CaLaZnIn (F-43m, #216), (110) facet, 5.3 Å film by vdW-DF3-opt1 => density of states within about 0.2 eV of the Fermi level 0.776 states/eV per atom
ordered In0.75Al0.25P0.625Sb0.375 (Pm, #6), Ru_In center (site 5 of 6), 1 in 12 by PET-OMat-S (machine-learned potential) => substitution energy 1.71 eV